Simulation summary

CsSrSb (space group No. 129); PBEsol; Hill-averaged shear modulus G<sub>H</sub> 7.41 GPa; polycrystalline Young's modulus (Hill) 19.29 GPa; elastic constant C<sub>11</sub> 30.68 GPa; elastic constant C<sub>12</sub> 5.07 GPa; elastic constant C<sub>13</sub> 11.78 GPa